* dissociation of TeO2Br into TeO2 and Br in the gas phase: B2GP-PLYP-D3(BJ)//ωB97X-D3(BJ) (remark: not checked against measurements) bond dissociation energy D_0 0.51 eV